Relaxed structures from a DFT study of an N vacancy near the interface of Si3N4 on GaN(1-100)

They can include metastable forms and reference structures, such as a clean host or a free molecule. Learned potentials proposed many of the starting structures, and made any amorphous part.

A periodic cell (Ga80H18N149Si50, charge +3), relaxed in HSE06:
297
Lattice="12.7344 0 0 0 10.3688 0 -0.7444 -0.0573 24.4299" pbc="T T T"
Ga 4.621 2.471 0.411
Ga 7.742 2.612 0.441
Ga 1.329 2.391 0.509
N 4.492 4.504 0.485
Ga 10.879 2.447 0.564
N 1.19 4.533 0.649
N 4.627 9.634 0.624
N 7.637 4.628 0.663
N 1.281 9.535 0.714
N 10.817 9.678 0.73
N 10.748 4.439 0.77
Ga 1.216 7.593 0.935
Ga 4.427 7.694 0.862
Ga 7.655 7.724 0.953
Ga 10.796 7.689 1.001
N 7.71 9.663 0.952
N 2.996 1.903 1.427
N 9.268 1.941 1.529
N 6.168 1.979 1.509
Ga 2.915 10.324 1.539
N 12.474 1.89 1.552
Ga 2.867 5.1 1.554
Ga 6.041 5.13 1.659
Ga 12.373 5.101 1.713
N 6.015 7.075 1.745
Ga 12.457 10.313 1.663
Ga 9.288 0.014 1.761
Ga 6.144 0.051 1.762
Ga 9.203 5.129 1.758
N 2.857 7.048 1.766
N 12.364 7.047 1.866
N 9.216 7.073 1.859
Ga 2.944 2.532 3.381
Ga 6.117 2.567 3.434
N 2.907 4.478 3.394
N 2.931 9.693 3.383
Ga 9.283 2.548 3.46
Ga 12.471 2.527 3.452
N 6.074 4.505 3.466
N 9.248 4.485 3.543
N 12.44 4.469 3.514
N 6.09 9.697 3.512
N 9.3 9.7 3.545
N 12.463 9.682 3.48
Ga 2.888 7.721 3.568
Ga 6.058 7.727 3.579
Ga 9.256 7.737 3.658
Ga 12.434 7.721 3.65
N 1.356 1.904 4.333
N 4.519 1.918 4.34
N 7.69 1.917 4.377
N 10.88 1.909 4.381
Ga 1.327 5.117 4.408
Ga 4.475 5.133 4.409
Ga 1.343 10.323 4.384
Ga 4.486 10.337 4.408
Ga 7.656 5.142 4.463
Ga 10.857 5.123 4.476
N 1.315 7.077 4.479
N 4.474 7.09 4.467
N 7.642 7.096 4.49
N 10.844 7.078 4.528
Ga 7.693 10.338 4.454
Ga 10.896 10.331 4.46
Ga 1.352 2.541 6.229
Ga 4.524 2.556 6.234
N 1.345 4.493 6.241
N 4.512 4.506 6.239
N 1.348 9.683 6.213
N 4.504 9.695 6.225
Ga 10.895 2.54 6.267
Ga 7.703 2.553 6.263
N 7.682 4.501 6.276
N 10.874 4.488 6.294
Ga 1.329 7.723 6.313
Ga 4.503 7.736 6.308
Ga 7.673 7.733 6.332
N 7.703 9.689 6.253
N 10.908 9.679 6.271
Ga 10.865 7.721 6.356
N 2.939 1.918 7.162
N 6.107 1.928 7.178
N 9.299 1.909 7.178
N 12.504 1.903 7.17
Ga 2.931 5.139 7.2
Ga 6.096 5.145 7.215
Ga 9.273 5.128 7.229
Ga 12.486 5.119 7.2
N 2.919 7.093 7.213
N 6.085 7.1 7.229
N 9.26 7.082 7.236
N 12.474 7.076 7.215
Ga 2.921 10.331 7.172
Ga 6.104 10.341 7.151
Ga 9.305 10.322 7.172
Ga 12.51 10.316 7.187
Ga -0.212 2.525 9.045
Ga 9.32 2.543 9.045
Ga 2.959 2.571 9.023
N -0.231 4.476 9.031
N 2.962 4.521 9.04
N 6.123 4.525 9.049
Ga -0.264 7.714 9.049
Ga 2.931 7.743 9.046
N -0.199 9.671 9.015
N 2.942 9.7 8.997
N 6.127 9.714 8.957
N 9.319 9.669 8.974
Ga 6.135 2.581 9.052
N 9.274 4.491 9.062
Ga 9.262 7.714 9.081
Ga 6.108 7.757 9.071
Ga 4.547 0.021 9.865
N 10.871 7.042 9.947
Ga 7.731 10.342 9.863
Ga 10.915 10.282 9.898
N 1.399 1.9 9.984
N 7.735 1.938 9.983
N 10.927 1.871 9.961
N 4.532 1.981 9.992
Ga 1.36 5.124 9.963
Ga 7.69 5.147 10.04
Ga 10.892 5.088 9.956
Ga 4.555 5.168 10.007
N 1.331 7.085 9.95
N 4.513 7.119 9.98
N 7.671 7.098 10.035
Ga 1.382 10.313 9.987
N 7.753 9.684 11.632
N 4.611 9.772 11.638
N 10.944 9.591 11.68
Ga 1.454 2.523 11.828
Ga 10.971 2.463 11.819
Ga 7.787 2.595 11.847
N 10.899 4.406 11.77
N 1.4 4.468 11.791
Ga 10.837 7.645 11.775
Ga 1.294 7.731 11.758
Ga 4.482 7.818 11.782
Ga 4.561 2.666 11.855
N 7.662 4.547 11.909
N 4.603 4.615 11.874
Ga 7.65 7.762 11.892
N 1.432 9.689 11.853
Ga 6.221 0.048 12.535
N 6.166 1.966 12.636
Ga 9.356 10.158 12.6
Ga -0.236 4.972 12.722
N -0.294 6.976 12.675
N 2.852 7.101 12.715
Ga -0.232 10.249 12.731
N 9.379 1.754 12.789
N -0.097 1.858 12.757
Ga 9.328 4.965 12.804
Ga 2.944 5.164 12.763
N 9.269 6.95 12.78
Ga 3.138 10.328 12.761
N 6.002 7.372 12.936
N 3.037 1.926 12.971
Ga 6.121 5.298 13.018
H 6.157 2.147 13.639
N 3.862 9.167 14.146
H 11.985 9.838 14.122
Si 2.692 7.983 14.236
N 8.994 9.228 14.201
Si -0.283 7.453 14.342
Si 5.476 8.557 14.345
N 9.327 3.9 14.414
N -0.278 4.06 14.382
N 3.188 4.343 14.42
Si 9.294 7.568 14.446
N 6.39 9.977 14.367
Si 9.6 2.209 14.5
Si -0.091 2.39 14.458
Si 2.935 2.656 14.63
N 1.089 8.464 14.669
N 6.039 5.003 14.977
N 10.889 7.531 14.994
N 11.183 1.781 15.124
Si 7.897 10.066 15.167
N 1.431 2.114 15.391
H 11.186 0.824 15.454
Si 4.506 4.417 15.514
N 0.282 6.332 15.505
N 8.447 6.334 15.513
N 8.603 1.263 15.632
N 2.916 7.137 15.696
N 4.295 2.647 15.798
N 5.62 7.592 15.765
Si 9.213 4.714 15.886
Si -0.34 4.843 15.873
Si 6.778 6.299 15.998
H 10.941 7.234 15.957
Si 1.328 7.462 16.128
N 7.744 9.064 16.532
N 10.8 4.913 16.571
Si 4.242 7.11 16.682
H 6.783 8.762 16.662
H 7.372 3.678 16.931
N 2.308 0.072 16.955
N 8.38 3.607 17.044
N 4.33 5.372 16.987
Si 1.67 1.714 17.102
H 1.62 4.806 17.105
N 0.674 4.465 17.238
Si 8.724 1.888 17.286
Si 4.463 2.221 17.444
H 9.998 9.814 17.514
N 0.962 8.013 17.669
N 6.675 6.246 17.911
Si 8.62 9.507 17.889
N 4.866 0.589 18.02
Si 1.162 9.728 17.96
N 12.154 9.911 18.022
N 2.889 2.457 18.137
N 3.906 8.055 18.109
Si 3.54 9.809 18.126
N 5.66 3.288 18.216
Si 10.943 5.383 18.178
N 7.831 0.682 18.294
N 0.283 1.932 18.257
N 10.174 2.095 18.295
Si 5.421 5.09 18.253
N 11.08 7.064 18.422
Si -0.472 8.217 18.521
Si 11.541 1.022 18.692
Si 0.386 3.624 18.688
H 2.405 6.038 18.742
N 8.576 8.132 18.934
Si 6.306 0.263 18.97
N 11.613 4.198 19.228
N 9.446 5.267 19.161
Si 6.989 7.504 19.207
N 2.242 9.844 19.34
Si 9.985 3.533 19.392
Si 3.433 6.874 19.355
Si 9.664 6.958 19.423
N 6.149 8.991 19.362
N 4.791 5.784 19.737
Si 2.767 2.716 19.857
Si 5.817 2.769 19.861
N 1.562 3.981 19.924
H 7.436 4.46 19.944
H 5.385 8.883 20.017
N 0.033 8.511 20.203
N 10.883 0.306 20.357
N 6.128 1.182 20.45
N 4.314 3.156 20.509
N 6.91 3.878 20.598
Si 1.687 8.897 20.624
H 12.031 3.302 20.826
N 2.784 7.593 20.77
N 9.415 2.832 20.9
N 10.471 7.51 20.95
N 2.118 1.617 21.03
H 11.299 6.896 21.017
N 7.157 7.203 20.957
Si 11.447 9.212 20.963
Si 4.716 4.719 21.115
N 12.059 2.37 21.221
H 6.745 6.334 21.265
Si 10.535 1.652 21.49
Si 1.682 4.685 21.473
H 2.843 1.144 21.556
Si 8.009 3.278 21.844
N 3.248 5.03 21.894
Si 0.813 2.074 22.028
Si 5.993 1.073 22.177
N 0.918 6.047 22.25
H 11.341 3.748 22.287
Si 2.212 7.239 22.374
Si 7.155 8.258 22.385
N 1.564 8.948 22.417
Si 10.023 7.85 22.578
N 8.782 9.038 22.634
N 5.953 9.62 22.614
N 1.134 3.597 22.691
N 5.504 4.992 22.674
N 11.378 9.202 22.746
N 11.327 4.589 22.847
N 8.406 4.652 22.823
N 7.129 2.158 22.885
N 4.485 1.268 23.18
N 10.107 1.365 23.174
N 0.549 1.082 23.372
Si 0.207 4.871 23.367
Si 3.957 5.355 23.397
Si 0.43 9.771 23.426
Si 6.956 5.371 23.499
Si 4.542 10.014 23.546
Si 9.94 10.097 23.479
Si 9.902 5.067 23.591
N 3.409 6.969 23.579
N 6.979 7.084 23.612
N 10.057 6.742 23.759
H 0.181 7.047 23.931
H 6.99 9.875 24.403

A periodic cell (Ga80H18N149Si50, charge +2, net moment 1 μB), relaxed in HSE06:
297
Lattice="12.7344 0 0 0 10.3688 0 -0.7444 -0.0573 24.4299" pbc="T T T"
Ga 4.656 2.424 0.366
Ga 7.74 2.61 0.441
Ga 1.344 2.378 0.509
N 4.496 4.483 0.488
Ga 10.882 2.444 0.565
N 1.19 4.527 0.649
N 4.621 9.657 0.638
N 7.639 4.635 0.662
N 1.274 9.527 0.715
N 10.819 9.678 0.732
N 10.748 4.438 0.774
Ga 1.222 7.586 0.939
Ga 4.424 7.731 0.851
Ga 7.646 7.732 0.946
N 7.705 9.661 0.949
Ga 10.796 7.691 1.003
N 3.004 1.899 1.423
N 9.275 1.942 1.534
N 6.182 1.98 1.521
Ga 2.88 5.096 1.543
Ga 2.946 10.311 1.52
N 12.48 1.887 1.553
Ga 6.035 5.126 1.65
Ga 6.108 0.034 1.706
Ga 9.272 0.011 1.745
Ga 12.376 5.099 1.71
N 6.009 7.071 1.738
Ga 12.462 10.309 1.661
Ga 9.199 5.132 1.755
N 2.86 7.042 1.771
N 12.364 7.044 1.871
N 9.215 7.074 1.857
Ga 2.951 2.525 3.361
Ga 12.476 2.525 3.447
Ga 6.121 2.559 3.418
N 2.909 4.474 3.393
N 2.926 9.692 3.387
Ga 9.283 2.545 3.454
N 6.076 4.503 3.465
N 9.249 4.485 3.544
N 12.441 4.468 3.515
N 6.091 9.7 3.501
N 9.3 9.701 3.54
N 12.463 9.681 3.483
Ga 2.89 7.722 3.563
Ga 6.056 7.734 3.564
Ga 12.436 7.72 3.649
Ga 9.254 7.74 3.65
N 1.36 1.905 4.333
N 4.521 1.917 4.34
N 7.693 1.918 4.381
N 10.883 1.91 4.382
Ga 1.332 5.115 4.4
Ga 4.477 5.131 4.4
Ga 1.348 10.322 4.377
Ga 4.491 10.334 4.394
Ga 7.684 10.337 4.436
Ga 7.653 5.141 4.455
Ga 10.857 5.123 4.47
N 1.316 7.075 4.482
N 4.477 7.088 4.467
N 7.64 7.096 4.487
N 10.842 7.079 4.528
Ga 10.894 10.331 4.452
Ga 1.355 2.541 6.22
Ga 4.525 2.554 6.222
N 1.347 4.493 6.241
N 4.513 4.506 6.238
N 1.348 9.684 6.215
N 4.505 9.697 6.223
N 7.704 9.691 6.248
Ga 10.896 2.54 6.261
Ga 7.704 2.552 6.254
N 7.683 4.502 6.275
N 10.875 4.489 6.294
Ga 1.331 7.723 6.309
Ga 4.505 7.737 6.3
Ga 7.673 7.735 6.323
N 10.908 9.681 6.27
Ga 10.865 7.722 6.351
Ga 6.105 10.342 7.143
N 2.941 1.919 7.162
N 6.108 1.929 7.178
N 9.301 1.911 7.179
N 12.506 1.904 7.17
Ga 2.933 5.139 7.194
Ga 6.096 5.145 7.21
Ga 9.273 5.128 7.224
Ga 12.488 5.12 7.195
N 2.921 7.094 7.214
N 6.086 7.101 7.229
N 9.259 7.083 7.235
N 12.474 7.077 7.216
Ga 2.923 10.332 7.165
Ga 9.303 10.323 7.165
Ga 12.51 10.317 7.182
Ga -0.21 2.525 9.041
Ga 9.321 2.544 9.041
Ga 2.961 2.572 9.018
Ga 6.136 2.582 9.046
N -0.229 4.477 9.031
N 2.963 4.522 9.04
N 6.124 4.526 9.049
Ga -0.263 7.715 9.046
Ga 2.932 7.744 9.042
N -0.199 9.672 9.015
N 2.943 9.701 8.996
N 6.128 9.716 8.955
N 9.319 9.671 8.973
N 9.275 4.493 9.062
Ga 9.262 7.716 9.076
Ga 6.109 7.758 9.066
Ga 4.548 0.022 9.861
N 10.872 7.044 9.947
Ga 7.732 10.343 9.86
Ga 10.915 10.283 9.895
N 1.4 1.901 9.984
N 7.736 1.939 9.982
N 10.928 1.873 9.962
N 4.533 1.983 9.993
Ga 1.361 5.124 9.961
Ga 7.691 5.148 10.038
Ga 10.894 5.089 9.954
Ga 4.556 5.168 10.005
N 1.333 7.086 9.95
N 4.514 7.12 9.98
N 7.671 7.099 10.035
Ga 1.383 10.314 9.984
N 7.754 9.685 11.631
N 4.612 9.773 11.636
N 10.944 9.592 11.68
Ga 1.457 2.523 11.829
Ga 10.973 2.463 11.819
Ga 7.789 2.596 11.845
N 10.901 4.407 11.769
N 1.402 4.469 11.791
Ga 10.837 7.646 11.773
Ga 1.296 7.73 11.758
Ga 4.483 7.818 11.782
Ga 4.562 2.667 11.854
N 7.662 4.548 11.909
N 4.606 4.616 11.875
Ga 7.65 7.763 11.89
N 1.433 9.689 11.851
Ga 6.222 0.048 12.534
N 6.168 1.967 12.635
Ga 9.356 10.159 12.602
Ga -0.234 4.97 12.722
N -0.294 6.975 12.672
N 2.853 7.1 12.716
Ga -0.231 10.25 12.731
N 9.38 1.754 12.79
N -0.095 1.859 12.758
Ga 9.329 4.965 12.803
Ga 2.947 5.162 12.766
N 9.269 6.951 12.78
Ga 3.139 10.328 12.76
N 6.002 7.373 12.936
N 3.039 1.926 12.973
Ga 6.123 5.3 13.024
H 6.159 2.148 13.639
N 3.861 9.167 14.144
H 11.986 9.841 14.122
Si 2.693 7.982 14.238
N 8.991 9.228 14.203
Si -0.282 7.45 14.34
Si 5.476 8.558 14.349
N 9.329 3.901 14.411
N -0.276 4.059 14.382
N 3.193 4.341 14.422
Si 9.292 7.567 14.447
N 6.389 9.978 14.366
Si 9.601 2.209 14.503
Si -0.086 2.389 14.462
Si 2.939 2.655 14.637
N 1.089 8.462 14.665
N 6.041 5.005 14.98
N 10.889 7.531 14.991
N 11.184 1.782 15.124
Si 7.896 10.068 15.17
N 1.434 2.111 15.394
H 11.187 0.832 15.473
Si 4.51 4.416 15.521
N 0.284 6.329 15.5
N 8.445 6.336 15.513
N 8.604 1.264 15.634
N 2.915 7.138 15.699
N 4.298 2.647 15.806
N 5.614 7.593 15.766
Si 9.211 4.713 15.885
Si -0.34 4.842 15.875
Si 6.776 6.304 16.009
H 10.941 7.239 15.956
Si 1.325 7.462 16.129
N 7.737 9.066 16.533
N 10.798 4.913 16.568
Si 4.238 7.111 16.691
H 6.772 8.783 16.672
H 7.365 3.673 16.908
N 2.31 0.071 16.967
N 8.372 3.608 17.032
N 4.333 5.372 16.99
Si 1.671 1.712 17.111
H 1.62 4.805 17.106
N 0.674 4.465 17.238
Si 8.721 1.892 17.295
Si 4.467 2.223 17.459
H 9.989 9.818 17.511
N 0.947 8.014 17.662
N 6.669 6.252 17.913
Si 8.612 9.512 17.893
N 4.864 0.594 18.041
Si 1.159 9.725 17.967
N 12.149 9.919 18.013
N 2.888 2.461 18.14
N 3.899 8.055 18.115
Si 3.54 9.81 18.147
N 5.665 3.29 18.225
Si 10.934 5.387 18.177
N 7.825 0.684 18.295
N 0.281 1.936 18.257
N 10.171 2.103 18.301
Si 5.42 5.09 18.263
N 11.062 7.069 18.41
Si -0.49 8.223 18.51
Si 11.54 1.026 18.701
Si 0.387 3.627 18.694
H 2.416 6.034 18.727
N 8.57 8.135 18.931
Si 6.306 0.275 19.006
N 11.615 4.209 19.227
N 9.442 5.265 19.159
Si 6.982 7.512 19.222
N 2.231 9.832 19.35
Si 9.993 3.538 19.408
Si 3.428 6.871 19.365
Si 9.653 6.959 19.428
N 6.139 8.998 19.375
N 4.791 5.789 19.743
Si 2.772 2.718 19.864
Si 5.825 2.767 19.881
N 1.562 3.978 19.925
H 7.436 4.473 19.953
H 5.437 8.907 20.102
N 0.014 8.508 20.182
N 10.876 0.3 20.357
N 6.147 1.193 20.477
N 4.316 3.165 20.502
N 6.915 3.887 20.607
Si 1.666 8.879 20.63
N 2.755 7.57 20.772
N 9.425 2.841 20.911
H 12.043 3.302 20.85
N 2.129 1.613 21.031
H 11.3 6.889 21.01
N 7.172 7.211 20.96
N 10.47 7.5 20.951
Si 11.441 9.206 20.965
Si 4.715 4.721 21.126
N 12.067 2.353 21.198
H 6.76 6.345 21.276
Si 10.538 1.649 21.494
Si 1.677 4.674 21.48
H 2.857 1.14 21.557
Si 8.013 3.29 21.856
N 3.243 5.009 21.901
Si 0.817 2.056 22.026
Si 6.023 1.054 22.242
N 0.901 6.027 22.245
H 11.321 3.735 22.292
Si 2.184 7.233 22.385
Si 7.155 8.298 22.389
N 1.483 8.904 22.402
Si 10.029 7.844 22.582
N 8.804 9.035 22.63
N 6.032 9.659 22.63
N 1.122 3.58 22.69
N 5.498 5.007 22.68
N 11.377 9.198 22.746
N 8.408 4.674 22.82
N 7.163 2.178 22.901
N 11.319 4.572 22.852
N 4.532 1.264 23.21
N 10.12 1.361 23.177
Si 4.343 9.919 23.344
N 0.546 1.066 23.369
Si 0.201 4.856 23.369
Si 3.942 5.343 23.409
Si 0.408 9.754 23.427
Si 6.954 5.388 23.499
Si 9.941 10.092 23.479
Si 9.901 5.068 23.597
N 3.354 6.934 23.603
N 6.99 7.097 23.605
N 10.078 6.739 23.765
H 0.178 7.024 23.943
H 6.918 9.851 24.389

A periodic cell (Ga80H18N149Si50, charge +1), relaxed in HSE06:
297
Lattice="12.7344 0 0 0 10.3688 0 -0.7444 -0.0573 24.4299" pbc="T T T"
Ga 10.933 2.447 0.536
Ga 4.683 2.475 0.483
Ga 7.777 2.607 0.46
N 4.532 4.515 0.552
N 1.527 9.603 0.62
Ga 1.447 2.54 0.669
N 1.282 4.58 0.677
N 7.668 4.633 0.694
N 10.852 9.703 0.697
N 10.805 4.468 0.752
N 4.688 9.704 0.806
Ga 1.306 7.687 0.889
Ga 10.831 7.737 0.925
Ga 4.506 7.775 0.913
Ga 7.704 7.741 0.959
N 7.761 9.676 0.965
N 9.328 1.964 1.541
Ga 12.564 10.338 1.507
N 12.538 1.923 1.558
N 3.087 1.957 1.597
N 6.241 2.005 1.583
Ga 2.921 5.152 1.605
Ga 3.038 -0.002 1.691
Ga 9.351 0.026 1.735
Ga 6.101 5.162 1.705
Ga 9.264 5.154 1.743
Ga 12.429 5.153 1.683
Ga 6.2 0.06 1.763
N 2.911 7.092 1.777
N 6.068 7.098 1.801
N 12.432 7.116 1.807
N 9.271 7.094 1.867
Ga 12.515 2.549 3.44
Ga 9.332 2.567 3.449
N 2.957 4.524 3.45
N 12.534 9.725 3.406
Ga 3.013 2.574 3.46
Ga 6.176 2.583 3.463
N 6.118 4.526 3.51
N 9.294 4.508 3.544
N 12.485 4.505 3.499
N 2.981 9.712 3.497
N 9.35 9.726 3.545
Ga 2.932 7.746 3.589
Ga 6.112 7.768 3.608
Ga 9.305 7.764 3.643
Ga 12.481 7.766 3.599
N 6.153 9.73 3.56
N 1.392 1.941 4.369
N 4.585 1.945 4.411
N 7.754 1.943 4.409
N 10.931 1.935 4.387
Ga 1.357 5.15 4.414
Ga 4.527 5.166 4.441
Ga 1.37 10.356 4.392
Ga 10.961 10.354 4.415
Ga 4.556 -0.005 4.456
Ga 7.753 -0.006 4.461
Ga 7.71 5.166 4.468
Ga 10.904 5.151 4.458
N 1.343 7.108 4.48
N 4.521 7.119 4.496
N 7.698 7.118 4.511
N 10.902 7.108 4.512
Ga 1.381 2.566 6.242
N 1.371 9.708 6.23
Ga 4.569 2.579 6.269
Ga 7.746 2.573 6.272
Ga 10.93 2.559 6.259
N 1.374 4.518 6.255
N 4.547 4.53 6.274
N 7.718 4.522 6.29
N 10.908 4.51 6.289
Ga 1.356 7.748 6.307
Ga 10.905 7.745 6.334
Ga 4.539 7.76 6.325
Ga 7.714 7.756 6.336
N 4.545 9.716 6.273
N 7.746 9.711 6.273
N 10.95 9.704 6.251
Ga 2.948 -0.016 7.181
Ga 6.149 -0.008 7.17
N -0.203 1.923 7.185
N 2.969 1.94 7.184
N 6.154 1.948 7.208
N 9.342 1.928 7.19
Ga 9.31 5.147 7.225
Ga 12.513 5.139 7.199
Ga 2.959 5.161 7.208
Ga 6.134 5.166 7.227
N 2.945 7.115 7.22
N 6.125 7.12 7.244
N 9.304 7.101 7.234
N 12.503 7.096 7.217
Ga -0.2 10.337 7.189
Ga 9.35 10.341 7.166
Ga -0.195 2.537 9.05
Ga 2.979 2.586 9.035
Ga 9.344 2.554 9.049
N -0.213 4.489 9.032
Ga -0.247 7.727 9.044
Ga 2.949 7.758 9.047
N -0.185 9.684 9.023
N 2.958 9.715 9.01
N 6.151 9.728 8.977
N 9.343 9.683 8.975
Ga 6.162 2.595 9.068
N 2.981 4.535 9.052
N 6.143 4.539 9.062
N 9.292 4.503 9.062
Ga 9.284 7.727 9.073
Ga 6.131 7.772 9.078
Ga 4.565 0.034 9.872
Ga 7.757 -0.017 9.872
N 10.888 7.049 9.94
N 1.348 7.095 9.947
Ga 10.931 10.29 9.906
N 1.415 1.91 9.991
N 7.761 1.947 9.995
N 10.945 1.877 9.969
N 4.552 1.994 10.006
Ga 1.375 5.134 9.962
Ga 10.908 5.096 9.95
Ga 4.573 5.178 10.015
Ga 7.709 5.157 10.044
N 4.531 7.13 9.982
N 7.694 7.108 10.036
Ga 1.395 10.323 9.991
N 7.76 9.685 11.638
N 4.615 9.779 11.643
N 10.945 9.587 11.686
Ga 1.458 2.525 11.834
Ga 10.973 2.458 11.826
N 10.9 4.401 11.756
N 1.405 4.47 11.785
Ga 10.834 7.644 11.764
Ga 1.295 7.735 11.752
Ga 4.484 7.823 11.783
Ga 7.798 2.595 11.858
Ga 4.568 2.672 11.869
N 7.659 4.548 11.908
N 4.608 4.62 11.883
Ga 7.654 7.763 11.895
N 1.434 9.692 11.854
Ga 6.227 0.047 12.542
N 6.174 1.968 12.646
N -0.3 6.966 12.643
Ga 9.359 10.145 12.62
Ga -0.236 4.964 12.707
N 2.852 7.103 12.708
Ga -0.23 10.245 12.741
N 9.382 1.737 12.792
N -0.096 1.85 12.75
Ga 9.332 4.957 12.792
Ga 2.943 5.168 12.762
N 9.271 6.94 12.77
Ga 3.138 10.332 12.764
N 6.001 7.371 12.934
N 3.037 1.929 12.977
Ga 6.121 5.301 13.038
H 6.166 2.144 13.65
N 3.846 9.165 14.141
H 11.972 9.866 14.133
Si 2.671 7.984 14.231
N 8.966 9.196 14.205
N -0.305 4.043 14.349
Si -0.296 7.427 14.31
Si 5.46 8.553 14.345
N 9.302 3.88 14.38
N 3.172 4.346 14.415
Si 9.281 7.541 14.444
N 6.376 9.969 14.37
Si 9.586 2.19 14.51
Si -0.102 2.381 14.453
Si 2.917 2.662 14.64
N 1.06 8.452 14.636
N 6.021 5 14.995
N 10.882 7.51 14.971
N 11.173 1.776 15.123
Si 7.882 10.038 15.183
N 1.41 2.131 15.388
N 0.283 6.294 15.439
H 11.178 0.849 15.527
Si 4.478 4.425 15.522
N 8.427 6.317 15.498
N 8.595 1.222 15.632
N 2.88 7.145 15.691
N 5.585 7.577 15.748
N 4.276 2.657 15.806
Si -0.367 4.826 15.843
Si 9.182 4.679 15.862
Si 6.765 6.307 16.027
H 10.939 7.273 15.953
Si 1.28 7.444 16.107
H 7.342 3.508 16.505
N 10.777 4.859 16.525
N 7.697 9.044 16.547
Si 4.207 7.113 16.674
H 6.724 8.787 16.676
N 2.231 0.079 16.913
N 8.277 3.546 16.907
N 4.264 5.374 16.99
Si 1.623 1.722 17.114
H 1.581 4.825 17.101
N 0.638 4.471 17.214
Si 8.673 1.862 17.298
Si 4.428 2.237 17.461
N 0.825 7.994 17.61
H 9.917 9.769 17.596
N 6.609 6.266 17.901
Si 8.536 9.462 17.948
Si 1.06 9.695 17.89
N 4.8 0.603 18.021
N 12.065 9.907 17.989
N 2.85 2.481 18.132
Si 10.869 5.33 18.138
N 3.866 8.098 18.067
Si 3.455 9.844 18.095
N 0.243 1.952 18.249
Si 5.376 5.097 18.246
N 7.749 0.663 18.313
N 10.114 2.068 18.308
N 5.599 3.297 18.26
N 10.944 7.018 18.365
Si 12.12 8.192 18.526
Si 11.523 1.009 18.738
Si 0.342 3.643 18.671
H 2.319 6.214 18.935
Si 6.219 0.291 19.029
N 9.344 5.125 18.994
N 8.47 8.067 18.96
N 11.573 4.181 19.23
Si 6.863 7.524 19.274
N 2.136 9.83 19.262
Si 9.953 3.496 19.406
Si 9.545 6.835 19.401
Si 3.457 7.017 19.383
N 6.045 9.023 19.415
N 4.765 5.859 19.707
Si 2.743 2.82 19.841
Si 5.75 2.787 19.924
N 1.541 4.082 19.866
H 7.439 4.39 19.927
N -0.073 8.38 20.133
H 5.378 8.958 20.179
N 11.152 0.439 20.428
N 5.994 1.201 20.511
N 4.26 3.294 20.538
Si 1.559 8.901 20.545
N 6.89 3.881 20.625
N 2.9 7.845 20.838
N 9.42 2.812 20.928
H 12.045 3.356 20.912
N 2.08 1.764 21.003
N 9.957 6.894 21.026
N 6.859 7.257 21.01
Si 4.78 4.826 21.108
H 10.652 6.178 21.248
H 7.134 6.331 21.304
Si 11.984 9.49 21.267
H 2.76 1.136 21.41
Si 1.654 4.823 21.384
N 12.071 2.565 21.545
Si 10.611 1.703 21.566
N 3.273 5.294 21.842
Si 8.003 3.247 21.881
N 0.881 9.61 21.955
Si 0.913 2.283 22.146
N 1.007 6.255 22.152
Si 2.601 6.905 22.221
Si 5.872 1.049 22.309
Si 9.768 7.846 22.392
Si 6.894 8.315 22.443
H 11.512 3.869 22.46
N 10.988 9.061 22.559
N 1.238 3.854 22.679
N 5.5 4.915 22.706
N 8.502 9.056 22.655
N 5.661 9.643 22.666
N 8.408 4.633 22.846
N 7.112 2.129 22.914
N 11.412 4.808 22.871
N 10.132 1.332 23.203
N 4.438 1.381 23.31
Si 0.292 5.135 23.394
Si 9.836 10.034 23.397
Si 4.026 5.327 23.486
Si 6.96 5.366 23.527
Si 4.02 10.083 23.509
Si 1.419 10.151 23.457
N 0.918 1.389 23.566
Si 9.919 5.163 23.584
N 3.506 6.965 23.649
N 6.837 7.065 23.641
N 9.87 6.826 23.73
H 0.159 6.797 24.017
H 6.957 9.876 24.412
